Computed values

[DD-RSH-CAM with spin-orbit coupling] LaSi2N3Cl2 (R32): computed DD-RSH-CAM minimum direct gap minus fundamental gap = 0.33 eV
[DD-RSH-CAM with spin-orbit coupling] K5Bi4InSe2S8 (R-3m): computed DD-RSH-CAM minimum direct gap minus fundamental gap = 0.03 eV
[DD-RSH-CAM] orthorhombic AlSi2C2N (Cmc2_1, orthorhombic): computed DD-RSH-CAM minimum direct gap minus fundamental gap = 0.58 eV
[DD-RSH-CAM with spin-orbit coupling] YVO4 (I41/amd): computed DD-RSH-CAM minimum direct gap minus fundamental gap = 0.00 eV